## orthorhombic B2 Mn1 Mo2 (Immm)
DFT (r2SCAN) results
⟨q_Bader⟩(Mo): 0.73 e
⟨q_Bader⟩(Mn): 0.33 e
⟨q_Bader⟩(B): -0.90 e

## Ca4SnTe5 (I4/mmm)
r²SCAN+rVV10 results
electron density-of-states effective mass: 0.83 mₑ
effective density of states in the conduction band at 300 K: 1.9e+19 cm⁻³
energy distance from the lowest conduction band to the next: 0.10 eV
m_h: 0.11 mₑ
density of states effective mass of holes: 0.56 mₑ
valence-band effective DOS at 300 K: 1.1e+19 cm⁻³

## tetragonal Co1 Ni1 Pd2 (P4/mmm)
DFT (r2SCAN) results
mean atomic volume: 13.2 Å^3/atom

## monoclinic K2 S6 Sc2 Te1 (C2/m)
r²SCAN+rVV10 results
elastic tensor component C46: 8.4 GPa

## monoclinic F5 K3 O1 Ti1 (Cm)
DFT (r2SCAN) results
average QTAIM atomic volume of K: 19.7 Å^3
average QTAIM atomic volume of Ti: 6.8 Å^3
average QTAIM atomic volume of O: 18.4 Å^3
average QTAIM atomic volume of F: 16.1 Å^3

## monoclinic Co(C10H8N2)(C2O4) (C2)
r²SCAN+rVV10 results
modulus of rigidity: 9.2 GPa
Young's modulus (Y): 24.6 GPa
Poisson ratio: 0.34
density ρ: 1.54 g/cm^3
K: 19.9 GPa
universal anisotropy factor A_U: 21

## orthorhombic Ge1 Pd2 Y1 (Pnma)
DFT (r2SCAN) results
N_4d(E_F) of Y in states/(eV·Y atom): 0.44
N_4d(E_F) of Pd in states/(eV·Pd atom): 0.16
N_4s(E_F) of Ge in states/(eV·Ge atom): 0.017
N_4p(E_F) of Ge in states/(eV·Ge atom): 0.36

## orthorhombic Al1 K1 Na2 P2 (Ibam)
r²SCAN+rVV10 results
average QTAIM atomic volume of K: 22.9 Å^3
average QTAIM atomic volume of Na: 11.4 Å^3
average QTAIM atomic volume of Al: 6.7 Å^3
average QTAIM atomic volume of P: 48.1 Å^3